- Cu2Au2In (C2/m): r²SCAN elastic constant C46 0.8 GPa